Simulation summary

Formula & Space group & System & Theory & Remark & Heat of formation [eV/atom] & expt. \\
\hline
CsKAgBiI6 & F-43m & - & DFT (PBEsol) & - & -1.0 & - \\
monoclinic ordered HfTe$_{1.5}$S$_{1.5}$ & Pm, no. 6 & - & r2SCAN+D3(BJ)-ATM & doubtful: it includes the strain energy of another functional's geometry & -1.0 & - \\
cubic YPb$_{3}$ & Pm$\bar{3}$m, no. 221 & - & DFT-LDA & doubtful: it includes the strain energy of another functional's geometry & -0.3 & formation enthalpy -112.1 kJ/mol (direct isoperibol calorimetry) \\
tetragonal dizirconium silicide & I4/mcm, no. 140 & - & DFT (PBEsol) & - & -0.8 & formation enthalpy -210 kJ/mol (298 K) \\
orthorhombic CoAgSi$_{2}$ & Pmc2$_{1}$, no. 26 & - & r2SCAN+rVV10 & doubtful: it includes the strain energy of another functional's geometry & 0.0 & - \\
Sb4Se3Te3 & C2/m & sheet, 1 layer & rev-vdW-DF2 & - & -0.1 & - \\
CuPt-ordered InAlP2 & R3m & - & DFT (PBE) & doubtful: it includes the strain energy of another functional's geometry & -0.4 & - \\
tetragonal CrCo$_{2}$ & I4/mmm, no. 139 & - & DFT (PBEsol) & - & 0.1 & - \\
cubic Sn$_{3}$PbSe$_{4}$ & Pm$\bar{3}$m, no. 221 & - & DFT (PBE) & - & -0.5 & - \\
orthorhombic Na$_{6}$AuCuO$_{4}$ & Cmmm, no. 65 & - & r2SCAN meta-GGA & - & -1.2 & - \\
monoclinic ordered Ga$_{0.5}$In$_{1.5}$O$_{3}$ & Pm, no. 6 & - & PBE+D3(BJ) & doubtful: it includes the strain energy of another functional's geometry & -1.6 & - \\
caesium silver antimony chloride double perovskite & - & - & DFT (PBEsol) & - & -1.4 & - \\
rocksalt zirconium(III) nitride & - & - & DFT (PBEsol) & doubtful: it includes the strain energy of another functional's geometry & -2.0 & formation enthalpy -365.5 kJ/mol (298 K) \\
PbSn & Pmma & - & SevenNet-l3i5 (machine-learned potential) & - & 0.1 & - \\
monoclinic In$_{2}$B$_{3}$AlAs$_{6}$ & Cm, no. 8 & - & PET-MAD-S 1.6 (machine-learned potential) & - & 0.0 & - \\
monoclinic TiSnSe$_{4}$ & C2/m, no. 12 & two-dimensional (2D) nanosheet, 1 layer & PET-OMAD-S (machine-learned potential) & doubtful: it includes the strain energy of another functional's geometry & -0.7 & - \\
orthorhombic Pb$_{3}$Se$_{2}$Te & Immm, no. 71 & - & LAK & doubtful: it includes the strain energy of another functional's geometry & -0.6 & - \\
Sb4Se3S3 & - & sheet & DFT-LDA & - & -0.3 & - \\
NbReGe4 & C2/m & - & MACE-MPA-0 (machine-learned potential) & - & -0.1 & - \\
trigonal Si$_{3}$Ge$_{2}$Sn & P3m1, no. 156 & - & TPSS & doubtful: it includes the strain energy of another functional's geometry & 0.1 & - \\
monoclinic ordered Hf$_{0.5}$Ti$_{0.5}$Si & P2$_{1}$/m, no. 11 & - & PET-OMAD-S (machine-learned potential) & - & -0.9 & - \\
trigonal Mg$_{3}$Si$_{2}$GeP$_{6}$ & P31m, no. 157 & - & SevenNet-l3i5 (machine-learned potential) & - & -0.3 & - \\
hexagonal ordered Hg$_{0.5}$Zn$_{0.5}$Se & P6$_{3}$mc, no. 186 & - & DFT (PBE) & - & -0.4 & - \\
hexagonal RbNaBeF$_{4}$ & P6$_{3}$, no. 173 & - & PET-MAD-S 1.6 (machine-learned potential) & - & -3.3 & - \\